DFT results

compound & space group & case & functional & electron effective mass m* [m_e] \\
\hline
MgSnP2O8 & C2/m & -1% biaxial strain in the (010) plane & GGA-PBEsol & 0.55 \\